Calculated properties

When GaMgOP in Pca21 is calculated with LDA, the theoretical electronic band gap is 1.5 eV.
We ran HSE06 on ordered AgAlSeTe0.5S0.5 in P1 (external pressure of 2 GPa) and found that its theoretical electronic band gap is 2.4 eV.